DFT results

Q: What does HSE06@PBE give for orthorhombic ordered Cd₀.₅Zn₀.₅Sn₂O₅ [Amm2] (biaxially strained by +2% in the (010) plane)?
A: The theoretical smallest direct gap is 2.536 eV.

Q: What does PBEsol give for trigonal ordered NaGa₀.₅Al₀.₅O₂ [P3̄m1]?
A: The volume is 12 Å³ per atom.

Task: estimate the PBE result for monoclinic Ga₂Al₂GeO₈ [C2/m].
Answer: shortest distance from O to its first shell of neighbours 1.767 Å and longest distance from O to its first shell of neighbours 1.964 Å

Q: What does PBEsol give for tetragonal Ge₂SiN₄ [I4̄2d]?
A: The lattice constant a is 6.731 Å, the lattice constant c is 6.613 Å, the density is 5.085 g/cm³ and the mean distance to the nearest neighbour is 1.773 Å.

Q: What does PBE+D3(BJ) give for rhombohedral CdPtCl₆ [R3̄m]?
A: The volume is 29 Å³ per atom.

Task: estimate the HSE06@PBE result for Ga5AlN6 [P31m].
Answer: theoretical band gap 3.6 eV

Task: estimate the PBE+D3(BJ) result for WVS2Te2 [P3m1] (+4.5% biaxial strain in the (0001) plane).
Answer: density of states at the Fermi level 0.435 states/eV per atom, spin polarisation near the Fermi level -72.50 %, largest spin moment on one atom 0.677 μB, energy relative to the unstrained cell 46.04 meV/atom and mean in-plane stress, positive in tension 7.705 GPa

Task: estimate the SevenNet-0 (machine-learned potential) result for tetragonal ordered CsI₀.₅Br₀.₅ [P4/mmm].
Answer: energy of formation -1.8 eV per atom

Task: estimate the r2SCAN+rVV10 result for trigonal CdGe₂SnO₅ [P3m1].
Answer: density of states within about 0.2 eV of the Fermi level 0.077 states/eV per atom

Q: What does PBEsol give for rhombohedral Cu₅NiO₈ [R3̄m]?
A: The net moment is 0.0 μB per atom.

Q: What does SCAN give for cubic Si₃N₄ [I4̄3d] (in the unit cell of Ge₃N₄)?
A: The theoretical band gap is 3.0 eV.
In the lab, unstrained Si3N4 (amorphous) shows a band gap of 5.0 eV (approximate value).

Q: What does r2SCAN give for cubic RbSnBr₃ [Pm3̄m]?
A: The mean electron mass is 0.12 electron masses.

Task: estimate the SevenNet-0+D3(BJ) (machine-learned potential) result for γ-Li₃AsO₄ (+1.5% equibiaxial strain in (001), other strain components zero).
Answer: energy relative to the unstrained cell 2.538 meV/atom and mean in-plane stress, positive in tension 2.409 GPa

Task: estimate the LDA (VWN) result for cubic perovskite YAlO₃.
Answer: theoretical band gap 2.8 eV

Q: What does PBE give for monoclinic CdInS₂Cl [P2/m]?
A: The mean electron mass is 0.20 electron masses.

Task: estimate the AM05 result for hexagonal HfSiC₂ [P6₃mc].
Answer: mean electron mass 0.31 electron masses

Task: estimate the BLYP result for rhombohedral CuAuO₂ [R3̄m].
Answer: theoretical band gap 0.0 eV

Q: What does HSE06 give for an ultrathin sheet of PdNb₂S₆?
A: The theoretical band gap is 0.0 eV.

Task: estimate the RPBE result for rock-salt NaF [Fm3̄m].
Answer: energy of formation -2.8 eV per atom
Measurements on it find a formation enthalpy of -136.3 kcal/mol (NaCl structure, 298 K).

Q: What does PBE give for tetragonal Ba₂ZrSnO₆ [P4/mmm]?
A: The lowest optical phonon at the zone centre (negative if imaginary) is 83.58 cm⁻¹.

Q: What does r2SCAN+D3(BJ) give for PHF2 [P212121] (at 1.5 GPa)?
A: The volume is 11 Å³ per atom.

Q: What does rSCAN give for orthorhombic ZrTa₂NbN₄ [Cmmm]?
A: The density of states within about 0.2 eV of the Fermi level is 0.372 states/eV per atom.

Task: estimate the rigid-ion Morse (force field) result for orthorhombic ordered Ca₀.₅Sr₀.₅SnO₃ [Amm2].
Answer: volume 13 Å³ per atom

Q: What does GFN1-xTB (tight binding) give for orthorhombic ordered Hf₀.₂₅Ti₀.₇₅O₂ [C222] (uniaxial strain ∥ [010]: +1.2%)?
A: The energy relative to the unstrained cell is 0.296 meV/atom and the uniaxial stress, positive in tension is 0.748 GPa.

Q: What does PET-OMat-S (machine-learned potential) give for orthorhombic Co₄Ni₃Cu [Pmmm]?
A: The volume is 11 Å³ per atom.

Q: What does PBE give for trigonal Cs₃BiSbBr₉ [P3m1] (uniaxial strain ∥ [11̄00]: +1.2%)?
A: The mean transverse strain is -0.307 %.

Q: What does LDA give for hexagonal VMoS₂Se₂ [P6̄m2] (at a pressure of 3 GPa)?
A: The net moment is 0.0 μB per atom.

Task: estimate the PBE0@PBE result for GaAlSb2 [R3m] (+1.12% shear strain between [1-100] and [11-20]).
Answer: theoretical smallest direct gap 1.469 eV

Q: What does LDA give for cubic InHF [F4̄3m]?
A: The density of states within about 0.2 eV of the Fermi level is 0.517 states/eV per atom and the mean Fermi velocity is 3.489 10⁵ m/s.

Q: What does PBEsol give for orthorhombic MgZnSiO₄ [Imma] (uniaxial strain ∥ [001]: +2.4%)?
A: The lattice constant a is 5.670 Å, the lattice constant b is 5.739 Å, the lattice constant c is 8.307 Å, the density is 4.466 g/cm³, the mean distance to the nearest neighbour is 1.786 Å and the shortest distance from O to its first shell of neighbours is 1.669 Å.

Task: estimate the PBEsol result for tetragonal PdNiV [P4/nmm].
Answer: net moment 0.3 μB per atom

Q: What does r2SCAN give for trigonal LaScO₃ [P3m1] (at a pressure of 2 GPa)?
A: The hole mass (harmonic mean over directions) is 2.030 m_e.